First-principles data

[r²SCAN] BaPdPtIn2 [#129]: heat of formation = -0.8 eV atom⁻¹